Simulation summary

According to diffusion Monte Carlo on cohesion (with LDA's fixed nodes), Be3As2 (space group I41/acd) has a cohesive energy by diffusion Monte Carlo of 3.26 eV per atom.
According to diffusion Monte Carlo on cohesion (with LDA's fixed nodes), LiZnN (space group F-43m) has a cohesive energy by diffusion Monte Carlo of 3.06 eV per atom.
According to diffusion Monte Carlo on cohesion (with LDA's fixed nodes), BeAs2 (space group C2/c) has a cohesive energy by diffusion Monte Carlo of 3.30 eV per atom.
At the diffusion Monte Carlo on cohesion (with LDA's fixed nodes) level, NaSrBO3 (space group P21/c) shows a cohesive energy by diffusion Monte Carlo of 5.60 eV per atom.